Calculated properties

Formula	Symmetry	Theory	Result
RbLaMgCl₆	P3̄1c	r²SCAN with spin–orbit coupling	energy separation of the spin-split valence bands 0.00 meV; valence-band spin-splitting strength αv 0.00 eV Å; spin-orbit-induced spin splitting in the conduction band 0.00 meV; spin-splitting coefficient α for conduction electrons 0.00 eV Å
V₄Rh	C2/m	r2SCAN meta-GGA	second-order elastic constant C11 351 GPa; second-order elastic constant C12 192 GPa; second-order elastic constant C13 136 GPa; second-order elastic constant C22 322 GPa; second-order elastic constant C23 158 GPa; second-order elastic constant C33 349 GPa
Sc₁₂Co₆Te	Im3̄	r2SCAN meta-GGA	Sc 3d orbital occupancy per atom 1.9; occupied Sc 3d band center relative to the Fermi level -1.61 eV; Co 3d orbital occupancy per atom 8.0; occupied Co 3d band center relative to the Fermi level -1.95 eV; Te 5s orbital occupancy per atom 1.7; occupied Te 5s band center relative to the Fermi level -12.95 eV
Zr₂ON₂	Cm	r2SCAN meta-GGA	E_f -2.33 eV per atom
ordered Mg₀.₅Zn₀.₅Ga₃	P4/mmm	r2SCAN meta-GGA	atomic volume 17.4 Å³/atom
V₆MoRu	P4/mmm	r2SCAN meta-GGA	atomic volume 13.4 Å³/atom
Ba₆Mg₁₁F₃₄	P1̄	r²SCAN with spin–orbit coupling	energy separation of the spin-split valence bands 0.00 meV; valence-band spin-splitting strength αv 0.00 eV Å; spin-orbit-induced spin splitting in the conduction band 0.00 meV; spin-splitting coefficient α for conduction electrons 0.00 eV Å
Y3BiSb2	Immm	r²SCAN+rVV10	second-order elastic constant C44 27.0 GPa; second-order elastic constant C55 68.4 GPa; second-order elastic constant C66 27.1 GPa
C₁₃H₂₀O₂	Cc	r²SCAN+rVV10	second-order elastic constant C11 16.4 GPa; second-order elastic constant C12 7.8 GPa; second-order elastic constant C13 9.6 GPa; second-order elastic constant C22 21.3 GPa; second-order elastic constant C23 7.9 GPa; second-order elastic constant C33 16.3 GPa
UHI2	R3m	r²SCAN+rVV10	E(VB) − E(VB−1) in the spin channel of the valence-band maximum 0.00 eV
HoLu₂N₃	P3̄m1	r2SCAN meta-GGA	effective mass of holes in the a–b plane 0.46 m_e; hole effective mass along the c axis 0.47 m_e
LaCuSn	P6₃/mmc	r2SCAN meta-GGA	Sn 5s orbital occupancy per atom 1.4; occupied Sn 5s band center relative to the Fermi level -7.57 eV; Sn 5p orbital occupancy per atom 3.3; occupied Sn 5p band center relative to the Fermi level -2.07 eV